Simulation summary

crystal, space group, system, functional, remark, net spin magnetisation per cell [Bohr magnetons], maximum local spin moment [Bohr magnetons]
tetragonal spinel GeCu2O4, -, "gallium replacing germanium, site fraction 1/4", LDA+U, doubtful, 0.004, 0.585
InGaZnO4, R3m, "Nb substituting for In, 1 in 4", r²SCAN+rVV10, "doubtful: the moment doesn't fit the electron count, so bands are partly filled on this k-mesh", 1.514, 0.854